- VIr2Zn2 [Cmmm]: DFT-r2SCAN magnitude of CQ(Zn) 3.75 MHz, highest nuclear quadrupole resonance frequency of zinc 1.06 MHz
- AgPdZr2F11 [C2/m]: DFT-r2SCAN 2p-projected electron count per F site in the occupied bands 5.6, mean energy of the filled fluorine 2p states measured from the valence band edge -4.66 eV